DFT results

Within r2SCAN, Ag$_4$PtCa$_5$ [P4/mmm] is found to have a mean Bader charge (Ca) of 1.34 e, a mean Bader charge (Pt) of -1.66 e and a mean Bader charge (Ag) of -1.26 e.
Pd$_{12}$BaGe$_6$ [R-3m] was studied in r2SCAN, where its mean Bader charge (Ba) equals 1.41 e, its mean Bader charge (Pd) equals -0.31 e and its mean Bader charge (Ge) equals 0.39 e.